Computed values

Formula & Space group & Case & Method & Remark & Result & experiment \\
\hline
CdCN$_2$ (cadmium carbodiimide) & No. 166 & Cd$_{\mathrm{N}}$ defect & r2SCAN with HSE06 band edges & further charges may be stable & (+3/+1) transition level above the valence band 0.87 eV; (+3/+1) transition level below the conduction band 2.76 eV; (+1/0) donor level above the valence band 2.00 eV; (+1/0) donor level below the conduction band 1.63 eV; (0/−1) acceptor level above the valence band 2.15 eV; (0/−1) acceptor level below the conduction band 1.48 eV & - \\
Mg$_3$TeO$_6$ (magnesium orthotellurate) & No. 148 & F$_{\mathrm{O}}$ defect, at (0.03, 0.2, 0.4), Wyckoff 18f & DFT-HSE06 & further charges may be stable & (+1/−1) transition level above the valence band 3.80 eV; (+1/−1) transition level below the conduction band 1.30 eV & - \\
bixbyite In2O3 & Ia-3 & Mo on In's site, site 24d at 0.28 0 0.25 & DD-RSH-CAM & further charges may be stable & (+3/+2) triple donor level above the valence band 2.10 eV; (+3/+2) triple donor level below the conduction band 1.60 eV; (+2/+1) double donor level above the valence band 2.83 eV; (+2/+1) double donor level below the conduction band 0.86 eV & - \\
GaAs (gallium monoarsenide) & - & Mg$_{\mathrm{Ga}}$ defect & DFT-HSE06 & - & (0/−1) acceptor level above the valence band 0.03 eV; (0/−1) acceptor level below the conduction band 1.32 eV & GaAs (F-43m): defect level above the valence band 0.028 eV (for Mg, shallow acceptor); GaAs (zincblende, F-43m): defect level above the valence band 0.028 eV (for Mg, acceptor) \\
SnZnLi$_2$Se$_4$ & No. 7 & Al$_{\mathrm{Sn}}$ defect & r2SCAN with HSE06 band edges & - & (0/−1) acceptor level above the valence band 0.60 eV; (0/−1) acceptor level below the conduction band 1.98 eV & - \\
ordered AgAlTe$_{1.5}$Se$_{0.5}$ & No. 5 & V$_{\mathrm{Te}}$ defect, at (0, 0.71, 0), Wyckoff 2a & DD-RSH-CAM & - & (+2/0) transition level above the valence band 0.77 eV; (+2/0) transition level below the conduction band 1.70 eV; (0/−1) acceptor level above the valence band 1.48 eV; (0/−1) acceptor level below the conduction band 1.00 eV; (−1/−2) double acceptor level above the valence band 1.89 eV; (−1/−2) double acceptor level below the conduction band 0.58 eV & - \\
Sc$_2$S$_3$ (discandium trisulfide) & No. 2 & N$_{\mathrm{S}}$ defect, 2i position, fractional coordinates 0.34, 0.62, 0.12 & DFT-HSE06 & - & (+1/−1) transition level above the valence band 0.37 eV; (+1/−1) transition level below the conduction band 1.87 eV & - \\
TlLiS & No. 129 & S$_{\mathrm{Tl}}$ defect & DD-RSH-CAM & - & (+1/−1) transition level above the valence band 0.76 eV; (+1/−1) transition level below the conduction band 0.97 eV & - \\